Calculated properties

TiN (space group Fm-3m), ordered substitutional alloy with Co occupying 1/8 of the Ti sites, neutral Ti7CoN8 cell of symmetry Fm-3m, in tension along [100], other stresses relaxed
functional: r²SCAN
d_min(Co–N) at peak stress (neighbor pairs of the unstrained lattice): 2.1 Å
length of the longest original Co–N bond at the stress maximum: 2.58 Å
d_min(Ti–N) at peak stress (neighbor pairs of the unstrained lattice): 2.03 Å
length of the longest original Ti–N bond at the stress maximum: 2.43 Å